First-principles data

SOGGA run on SrAg2GaSi (strontium silver gallium silicide) (space group I4mm, #107), (1 0 0) face, thickness t = 6.7 Å finished: surface energy σ = 1.10 J m-2
HSE06 run on Sc5Bi4Se (scandium bismuth selenide) (space group I4/mmm, #139), (0 0 1) face, thickness t = 14.6 Å (remark: doubtful: it includes the strain energy of another functional's geometry) finished: surface energy σ = 0.53 J m-2